Simulation summary

Within optB88-vdW//rev-vdW-DF2, breakdown of CH3CH(CH3)NC(CH3)(O)NCH(CH3)CH3 already adsorbed on copper (111) into CH3CH(CH3)NC(CH3)O* and CH3CH(CH3)N* (remark: the same calculation in rev-vdW-DF2 missed its lab check) is found to have a barrier height from the adsorbed reactant to the transition state of 0.22 eV.

The Ti_Mo defect in MoSi2 (space group I4/mmm, No. 139) (chemical-potential range limited by precipitation of the pure elements or by vacancies forming spontaneously, without other compounds as competing phases) was studied in RPBE on r2SCAN geometries (remark: not checked against measurements; may not be converged with the cell's size), where its Ti impurity formation energy in the Mo-rich limit, referenced to bulk Ti equals 0.34 eV and its Ti impurity formation energy in the Si-rich limit, referenced to bulk Ti equals -1.04 eV.

Within PBE0-D3(BJ)/SMD//B3LYP-D4 with no outer waters, the aqueous conversion of [Bi(C2H6O7P2)(H2O)6]⁺ (dodecahedral, singlet, ligand bound by 2 phosphoryl O, protonated at alcohol O and phosphoryl O ×2) to [Bi(C2H6O7P2)(H2O)5]⁺ (pentagonal bipyramidal, singlet, ligand bound by 2 phosphoryl O, protonated at alcohol O and phosphoryl O ×2) (balanced by liquid water; ligand, in any protonation state: 1-hydroxyethane-1,1-diphosphonate) (remark: not checked against measurements) is found to have a change in standard Gibbs free energy at 25 °C of -11.7 kJ mol⁻¹.

B-substituted wurtzite Al0.75Sc0.25N (8.33% cation-site substitution) ((0001) film, biaxial strain ε = -3%, one quasi-random cation arrangement in an Al32Sc12B4N48 cell) was studied in r2SCAN (remark: not checked against measurements), where its ε_⊥^S (static, E ⊥ c) equals 9.82 and its static dielectric constant parallel to c at constant strain, ε_∥^S equals 11.11.

a free pair of neutral cadmium and thallium atoms (ΔE = E_pair − ΣE_atom, lowest electronic state identified) was studied in scalar-relativistic PBE0 (remark: not checked against measurements; lacks spin-orbit coupling, which matters here), where its two-body interaction energy at 1.2 Å separation equals 143.1 eV, its two-body interaction energy at 1.3 Å separation equals 93.79 eV, its two-body interaction energy at 1.4 Å separation equals 61.62 eV, its two-body interaction energy at 1.5 Å separation equals 40.75 eV, its two-body interaction energy at 1.6 Å separation equals 26.92 eV and its two-body interaction energy at 1.8 Å separation equals 11.68 eV.

Within r2SCAN, La2Pd2In (space group P4/mbm, No. 127) (r2SCAN-relaxed structure) is found to have a v_F (Fermi-surface average) of 4.43 ×10⁵ m/s.

Within HISS, the C_Si-Vac_Si associate in c-Si (overall spin moment 0 μB when the defect charge is 0, 1 μB when it is -1) (remark: the spin is unsure; may be a broken-symmetry spin state; such barriers missed their lab check, and real ones can be far lower) is found to have a Marcus barrier for electron capture in charge state 0 of 0.26 eV and a hole capture barrier from Marcus theory (initial charge state -1) of 0.75 eV.

Within r2SCAN, the As_O defect in α-quartz SiO2 (overall spin moment 0 μB when the defect charge is +1, 1 μB when it is 0) (remark: the spin is unsure; a lower state was found; such barriers missed their lab check, and real ones can be far lower) is found to have a classical h⁺ capture barrier (CCD curve crossing, q_initial = 0) of 0.22 eV and a hole capture barrier from Marcus theory (initial charge state 0) of 0.11 eV.